DFT results

Within RPBE//rev-vdW-DF2, the decomposition of SiHBr₃* into SiHBr₂* and Br* over the Mo/Si-terminated (110) facet of MoSi₂ in its tetragonal phase (remark: it probably has a faster way to split; the saddle is mainly another motion than the bond's breaking; further bonds break past the saddle) is found to have an activation energy (E_a) relative to the adsorbed reactant state of 0.34 eV and a saddle-point energy with respect to the gaseous reactant of -0.58 eV.